cadmium telluride(110), d_slab = 4.7 Å; PET-MAD-S 1.6 (machine-learned potential); surface energy per unit area 0.24 J/m2
MgCdZn2O4 (Amm2), (010) surface, 3.9 Å film; CHGNet 0.3.0 (machine-learned potential); surface energy per unit area 1.91 J/m2
hexagonal tungsten disilicide(0001) (P6_222), d_slab = 8.8 Å; PET-MAD-S 1.6+D3(BJ) (machine-learned potential); surface energy per unit area 2.33 J/m2
MgO (Fm-3m), (110) surface, 10.4 Å film; r2SCAN+D4 (remark: doubtful: it includes the strain energy of another functional's geometry); surface energy per unit area 2.64 J/m2 [expt.: MgO (Fm-3m): surface energy 1.2 J/m² (single crystal, solid-vapour)]
monoclinic zirconia(001), d_slab = 7.8 Å; rigid-ion Morse (force field); surface energy per unit area 2.51 J/m2 [expt.: ZrO2 (monoclinic, P21/c): mean surface energy 2.9 J/m² (surface enthalpy, hydrated surface, averaged over facets, calorimetry on nanoparticles)]
titanium orthosilicate(110) (I4_1md), d_slab = 4.4 Å; revPBE (remark: doubtful: it includes the strain energy of another functional's geometry); surface energy per unit area 0.47 J/m2
rhombohedral Bi (R-3m), (11-20) surface, 4.6 Å film; DFT (r2SCAN) (remark: doubtful: it includes the strain energy of another functional's geometry); surface energy per unit area 0.27 J/m2 [expt.: Bi (phase not stated): mean surface energy 0.55 J/m² (523 K)]
ordered In0.2Al0.8P0.6As0.4(11-20) (R3m), d_slab = 6.0 Å; PET-OMat-S (machine-learned potential); surface energy per unit area 0.76 J/m2
Ti2LaKO6(100) (I-42m), d_slab = 5.5 Å; DFT (PBE); surface energy per unit area 0.61 J/m2
strontium disilicide(001) (P4_332), d_slab = 6.5 Å; PET-OMAD-S (machine-learned potential); surface energy per unit area 0.83 J/m2
AgCa(100) (Cmcm), d_slab = 6.1 Å; PET-OMAD-S (machine-learned potential); surface energy per unit area 0.70 J/m2
cobalt(001) (Fm-3m), d_slab = 12.1 Å; EAM (force field); surface energy per unit area 2.47 J/m2 [expt.: Co (Fm-3m): mean surface energy 1.95 J/m² (solid at melting point)]
NiCoSi2(010) (Pmn2_1), d_slab = 5.2 Å; DFT (r2SCAN); surface energy per unit area 2.77 J/m2
AgCuIn4 (I422), (100) surface, 13.5 Å film; DFT (PBEsol); surface energy per unit area 0.70 J/m2
W3VGe2Si6(100) (C2/m), d_slab = 7.9 Å; DFT (PBE) (remark: doubtful: it includes the strain energy of another functional's geometry); surface energy per unit area 2.01 J/m2
TiSiC2(11-20) (R3m), d_slab = 4.8 Å; PET-MAD-S 1.6 (machine-learned potential); surface energy per unit area 2.17 J/m2